DFT results

Within DFT (r2SCAN), a dilute Ge solute in HfTiN2 [P4/mmm] is found to have a ΔH_sol(Ge on N site) of 2.93 eV, an E_sol(Ge_N) at the solubility limit of 3.45 eV and a volume change per Ge atom substituting for N of 14.0 Å3. Within DFT (r2SCAN), a dilute Ge impurity in Hf₄GaN₂ (hafnium gallium nitride) [Cmcm, No. 63] is found to have a ΔH_sol(Ge on N site) of 1.08 eV, an E_sol(Ge_N) at the solubility limit of 2.36 eV and a volume change per Ge atom substituting for N of 18.7 Å3.